According to ωB97M-V//r2SCAN+rVV10, EtSH adsorbed on hydroxylated monoclinic ZrO2(-111), with 4.5 bridging OH per nm² (coverage 0.75 per nm², reacted: split into C2H5S (on Zr) and H (on O), 1 S-H bond opened) (remark: not checked against measurements; other products may be lower) has an adsorption energy of the reacted state relative to the gas-phase molecule (negative if exothermic) of -1.32 eV.